Computed values

formula  symmetry  case  theory  volume [Å³ per atom]
CoRuMo  #194  +1.5% uniaxial strain along [1-100]  MACE-MPA-0 (machine-learned potential)  13.4